Computed values

According to HSE06-D3(BJ)//r²SCAN+rVV10 with a ωB97M-V cluster correction, the etch step (*Si)Ge(OH)3 + HF(g) → *SiH + GeF(OH)3(g) (HF breaking the last Ge-Si back bond) on H-terminated Si(111) (one H per surface Si atom) (1.15 nm² supercell) (remark: not checked against measurements) has an adsorption energy ΔE$_{ads}$ of the unreacted species (more negative = more strongly bound) of -0.54 eV, an overall reaction energy (isolated reactants to isolated products) of 0.01 eV, an adsorbed product complex energy with respect to the isolated reactants of -0.28 eV and a desorption energy E$_{des}$ of the volatile product of 0.29 eV.

According to HSE06-D3(BJ)//r²SCAN+rVV10 with a ωB97M-V cluster correction, the etch step (*O)3Hf(OH) + HF(g) → (*O)3HfF + H2O(g) (HF replacing OH; Hf in place of the reacting Si atom) on (101)-oriented α-cristobalite SiO$_2$ with 4.9 single surface silanol groups per square nanometer (1.63 nm² supercell) (remark: not checked against measurements; a lower adsorbed state, with the proton already passed, may exist) has an adsorption energy ΔE$_{ads}$ of the unreacted species (more negative = more strongly bound) of -0.74 eV.